Task: estimate the HSE06 result for MgAu4CuAl2 [R-3m].
Answer: computed band gap Eg 0.00 eV

Task: estimate the HSE06 result for Ir substituting for Pt in Ti2Pt2Pd [P4/mbm] (1 in 12).
Answer: substitution energy E_sub 0.12 eV

Q: What does CHGNet 0.3.0 (machine-learned potential) give for the (001) surface of V8AlGe2 [C2/m] (16.8 Å film)?
A: The surface energy γ is 1.93 J/m2.

Task: estimate the HISS result for the (0001) surface of Co3Ni [P63/mmc] (7.9 Å film) (remark: doubtful: it includes the strain energy of another functional's geometry).
Answer: surface energy γ 0.71 J/m2

Q: What does HLE17 give for Mg6PSe5 [R3m] (far pair)?
A: The net μ_spin per cell is 1.992 μB and the maximum local spin moment is 0.366 μB.

Task: estimate the rev-vdW-DF2 result for a 2D slab of monoclinic ScSbS3 [P21/m] (1L).
Answer: energy of cleavage 0.28 J/m2

Task: estimate the r2SCAN+SOC result for the (11-20) surface of Co2AuCuSn4 [P-3m1] (10.1 Å film).
Answer: WF 4.58 eV

Task: estimate the PET-OMat-S (machine-learned potential) result for Br replacing S (Br_S) in rhombohedral Cu3VS3Se [R3m] (1-in-12 replacement).
Answer: substitution energy E_sub 0.58 eV

Q: What does HSE06 give for Mg2SiO4 [P-3m1]?
A: The ΔEf is -2.87 eV atom⁻¹.
Experiment gives Mg2SiO4 (Pnma) a formation enthalpy of -2174 kJ/mol, or -3.2189 eV/atom (298 K).

Task: estimate the PBEsol result for a neutral N vacancy defect (VN) (next to 3 In and 1 Sc) in monoclinic ScIn4AlN6 [C2] (36-atom host supercell) (remark: doubtful: the moment doesn't fit the electron count, so bands are partly filled on this k-mesh).
Answer: net μ_spin per cell 0.555 μB and maximum local spin moment 0.038 μB

Task: estimate the r2SCAN result for monoclinic FeCoNi2 [Pm].
Answer: volume 10.9 Å3/atom

Q: What does HSE03 give for the (100) surface of SrCuZnGe2 [P4/nmm] (8.6 Å film) (remark: doubtful: it includes the strain energy of another functional's geometry)?
A: The surface energy γ is 0.81 J/m2.